First-principles data

The (100) facet of Ba1 Ge2 Pd1 Si1 (space group I4mm) (6.8 Å film) was studied in LDA, where its E_vac − EF equals 3.88 eV. Within LDA, the (101̄0) facet of Ni2 Sn1 (space group P6₃/mmc) (11.0 Å film) is found to have an E_vac − EF of 4.85 eV.